{"compound": "V6RuGe", "space_group": "Pm-3, no. 200", "method": "DFT-r2SCAN", "vanadium 3d occupation number per atom": 4.0, "occupied V 3d band center relative to the Fermi level [eV]": -1.79, "ruthenium 4d occupation number per atom": 7.3, "occupied Ru 4d band center relative to the Fermi level [eV]": -3.18, "germanium 4s occupation number per atom": 1.4, "occupied Ge 4s band center relative to the Fermi level [eV]": -9.93}
{"compound": "Zn2Ga4Al", "space_group": "R-3m, no. 166", "method": "DFT-r2SCAN", "zinc 3d occupation number per atom": 10, "occupied Zn 3d band center relative to the Fermi level [eV]": -7.61, "gallium 4s occupation number per atom": 1.3, "occupied Ga 4s band center relative to the Fermi level [eV]": -5.48, "gallium 4p occupation number per atom": 2.1, "occupied Ga 4p band center relative to the Fermi level [eV]": -4.38}
{"compound": "PbHgNpCl6", "space_group": "P-31c, no. 163", "method": "r2SCAN+rVV10", "lead 6s occupation number per atom": 2.0, "mean energy of the filled lead 6s states measured from the valence band edge [eV]": -7.33, "lead 6p occupation number per atom": 1.2, "mercury 5d occupation number per atom": 10, "mean energy of the filled mercury 5d states measured from the valence band edge [eV]": -4.10, "neptunium 6d occupation number per atom": 2.1}
{"compound": "Na4Ag2AsP", "space_group": "Amm2, no. 38", "method": "DFT-r2SCAN", "phosphorus 3p occupation number per atom": 4.5, "mean energy of the filled phosphorus 3p states measured from the valence band edge [eV]": -1.53}